DFT results

CaYPt(010) [Pnma, #62] by r2SCAN meta-GGA => specific surface energy 0.8 J/m2
K3Sr2Ca2Bi3F20(116) [I4_1/amd, #141] by r2SCAN meta-GGA => specific surface energy 0.4 J/m2
Cd6ZnSb2Te4(001) [C2, #5] by r²SCAN+rVV10 => specific surface energy 0.4 J/m2
MgIn2(103) [I4/mmm, #139] by r²SCAN+rVV10 (remark: perhaps lowered by a distortion) => specific surface energy 0.6 J/m2
Ta3GaSi5 [C2], (001) surface by r2SCAN meta-GGA => specific surface energy 2.4 J/m2
Zr4Mn3Fe3Si2(10-10) [P-6m2, #187] by r2SCAN meta-GGA => specific surface energy 2.1 J/m2
Hg2TiTe4(101) [I-4, #82] by r²SCAN+rVV10 (remark: perhaps lowered by a distortion) => specific surface energy 0.3 J/m2
CsTlZrF8 [C2/c], (100) surface by r2SCAN meta-GGA => specific surface energy 0.2 J/m2
Zr2TiVN4(01-18) [R-3m, #166] by r2SCAN meta-GGA => specific surface energy 1.5 J/m2
Sc2Hf2ZrSi3(100) [Cmcm, #63] by r2SCAN meta-GGA => specific surface energy 1.9 J/m2
Mn2Ga9(20-1) [P2_1/c, #14] by r2SCAN meta-GGA => specific surface energy 0.9 J/m2
Ag5MgBeAl5Te12 [C2], (111) surface by r2SCAN meta-GGA => specific surface energy 0.4 J/m2
NbNi2Si2(116) [I4/mmm, #139], spin polarisation off by r2SCAN meta-GGA => specific surface energy 2.0 J/m2
Mg2ZnO3 [Cmcm], (001) surface by r2SCAN meta-GGA => specific surface energy 1.0 J/m2
Co2MnAl [Fm-3m], (110) surface by r2SCAN meta-GGA => specific surface energy 2.4 J/m2
(CO2)(TeF6)2(130) [C2/m, #12] by r²SCAN+rVV10 => specific surface energy 0.1 J/m2